DFT results

| Crystal | Space group | Functional | Formation energy per atom [eV/atom] | experiment |
|---|---|---|---|---|
| cattierite (CoS₂) | - | PET-OMat (a learned potential that was trained on PBE), at its own relaxed structure and not DFT's | -0.34 | formation enthalpy = -150.9 kJ/mol (cattierite, 298 K) |
| MnPS₃ | C2/m | rVV10 | -0.40 | - |
| Pb₇O₄(BO₃)Br₃ | C2/c | r²SCAN+D3 | -1.47 | - |
| rutile ZnF₂ | - | rev-vdW-DF2 | -2.40 | formation enthalpy = -764.9 kJ/mol (298 K) |
| GdScS₃ | Pnma | LDA | -2.12 | - |
| half-Heusler HfCoSb | - | r²SCAN+rVV10 | -0.71 | - |
| rutile MnF₂ | P4₂/mnm | r²SCAN | -2.89 | formation enthalpy = -190 kcal/mol (298 K) |
| SrCu₂O₂ | I4₁/amd | LAK | -1.59 | - |